Al₅NiPdZr (I4mm, #107) | r2SCAN meta-GGA | g(E_F) 0.22 per eV per atom
CPdV₃ (C2/m, #12) | r2SCAN meta-GGA | g(E_F) 0.76 per eV per atom
Al₄Rh₅Zn (P4/mmm, #123) | r2SCAN meta-GGA | g(E_F) 0.16 per eV per atom
SbTe₄Y₅ (I4/mmm, #139) | r2SCAN+rVV10 | g(E_F) 0.45 per eV per atom
In₃Pd₄SbSr₂ (P4̄m2, #115) | r2SCAN meta-GGA | g(E_F) 0.37 per eV per atom
Hf₄O (Cmce, #64) | r2SCAN meta-GGA | g(E_F) 0.43 per eV per atom
Al₂LaPd (Cmcm, #63) | r2SCAN meta-GGA | g(E_F) 0.47 per eV per atom
B₆Er₂Ni₃ (Cmmm, #65) | r2SCAN meta-GGA | g(E_F) 0.33 per eV per atom
ScNi4Ga8 (I4/mmm) | r2SCAN meta-GGA | g(E_F) 0.33 per eV per atom
C₃Sc₂Ti₂ (C2/m, #12) | r2SCAN meta-GGA | g(E_F) 0.43 per eV per atom
NbS₂Se₄W₂ (R3m, #160) | r2SCAN+rVV10 | g(E_F) 0.29 per eV per atom
Y2CuIn (P4/mmm) | r2SCAN meta-GGA | g(E_F) 0.60 per eV per atom
Al₂Cu₃Pd (Fddd, #70) | r2SCAN meta-GGA | g(E_F) 0.27 per eV per atom
Au₂PdY (Pmmn, #59) | r2SCAN meta-GGA | g(E_F) 0.34 per eV per atom
Ti2Nb3Al4 (C2/m) | r2SCAN meta-GGA | g(E_F) 0.52 per eV per atom
Sc4PdPt3 (P4/mmm) | r2SCAN meta-GGA | g(E_F) 0.56 per eV per atom